r2SCAN with HSE06 band edges gives the Cl_O defect in Nb3AgO8 (Ibam, no. 72) (Wyckoff 8j, x = 0.01, y = 0.17, z = 0, at equilibrium with the decomposition phases) (remark: further charges may be stable) a defect formation energy at the valence band maximum (q = +1) of 0.20 eV.
r2SCAN with HSE06 band edges gives the Ba_Ca defect in CaBa2C6O6N6 (R-3, no. 148) (in equilibrium with the competing phases the host would decompose into) a defect formation energy at the valence band maximum (q = +1) of -0.65 eV and a defect formation energy at the valence band maximum (q = 0) of 0.29 eV.
r2SCAN with HSE06 band edges predicts that vanadium substituting for Ti in Ti2Sm2O5S2 (I4/mmm, no. 139) (at the chemical potential limit most favorable to the defect) has a defect formation energy at the valence band maximum (q = +1) of -0.15 eV.
r2SCAN with HSE06 band edges gives the v_Mg defect in MgAg2SiS4 (I-4, no. 82) (at the chemical potential limit most favorable to the defect) (remark: further charges may be stable) a defect formation energy at the valence band maximum (q = +3) of 2.07 eV and a defect formation energy at the valence band maximum (q = +2) of 1.49 eV.
r2SCAN with HSE06 band edges gives the Er_Zn defect in ordered ZnTe0.125Se0.875 (F-43m, no. 216) (Wyckoff site 16e at 0.62, 0.62, 0.62, growth conditions giving the lowest defect formation energy) (remark: further charges may be stable) a defect formation energy at the valence band maximum (q = -1) of 4.62 eV.
r2SCAN with HSE06 band edges gives the Sm_Ba defect in β-TiBa2O4 (Wyckoff site 4e at 0.03, -0.0, 0.3, growth conditions giving the lowest defect formation energy) a defect formation energy at the valence band maximum (q = 0) of 1.08 eV.
r2SCAN with HSE06 band edges predicts that N on O's site in hexagonal InGaO3 (P63/mmc) (site 2b at 0 0 0.25, in the growth that favours it most) has a defect formation energy at the valence band maximum (q = +3) of -0.69 eV and a defect formation energy at the valence band maximum (q = +2) of 0.11 eV.
r2SCAN with HSE06 band edges predicts that the Mn_Cu defect in In2CuAgS4 (I-42m, no. 121) (at the chemical potential limit most favorable to the defect) (remark: further charges may be stable) has a defect formation energy at the valence band maximum (q = +1) of -0.47 eV.
r2SCAN with HSE06 band edges predicts that the Mn_Ir defect in Ir2GaBiS6 (P21/m, no. 11) (Wyckoff site 2e at 0.25, 0.25, 0.75, growth conditions giving the lowest defect formation energy) (remark: further charges may be stable) has a defect formation energy at the valence band maximum (q = 0) of 0.30 eV and a defect formation energy at the valence band maximum (q = -1) of 0.91 eV.
r2SCAN with HSE06 band edges gives the Mg_In defect in In4Sc2O9 (P-3c1, no. 165) (4d (1/3, 2/3, z) with z = 0.31, growth limit where the defect's ΔH_f is lowest) a defect formation energy at the valence band maximum (q = 0) of 1.90 eV.
r2SCAN with HSE06 band edges gives the Ba_Pd defect in BaPdP2O8 (C2/m, no. 12) (in equilibrium with the competing phases the host would decompose into) (remark: further charges may be stable) a defect formation energy at the valence band maximum (q = 0) of 4.89 eV, a defect formation energy at the valence band maximum (q = -1) of 6.07 eV and a defect formation energy at the valence band maximum (q = -2) of 7.47 eV.
r2SCAN with HSE06 band edges gives La on Ba's site in K7BaY2B15O30 (R32) (in the growth that favours it most) a defect formation energy at the valence band maximum (q = +1) of -3.64 eV and a defect formation energy at the valence band maximum (q = -1) of 7.97 eV.
r2SCAN with HSE06 band edges gives the Ge_Zr defect in Zr3GeO8 (I-42m, no. 121) (Wyckoff position 4d (0, 0.5, 0.25), growth conditions most favorable for the defect) (remark: further charges may be stable) a defect formation energy at the valence band maximum (q = +3) of -1.47 eV, a defect formation energy at the valence band maximum (q = +2) of -0.68 eV, a defect formation energy at the valence band maximum (q = 0) of 0.63 eV, a defect formation energy at the valence band maximum (q = -1) of 5.65 eV and a defect formation energy at the valence band maximum (q = -2) of 9.59 eV.
r2SCAN with HSE06 band edges gives Ti on Al's site in RbAlSiO4 (Pna21) (in the growth that favours it most) a defect formation energy at the valence band maximum (q = 0) of 0.75 eV.
r2SCAN with HSE06 band edges gives V on Sc's site in Sc(TeO3)F (Pnna) (site 4d at 0.07 0.25 0.25, in the growth that favours it most) a defect formation energy at the valence band maximum (q = +2) of -1.23 eV and a defect formation energy at the valence band maximum (q = +1) of -0.88 eV.
r2SCAN with HSE06 band edges gives the N_O defect in Sr2GeO4 (P21/c, no. 14) (Wyckoff site 4e at 0.28, 0.52, 0.06, growth conditions giving the lowest defect formation energy) a defect formation energy at the valence band maximum (q = +1) of 0.20 eV.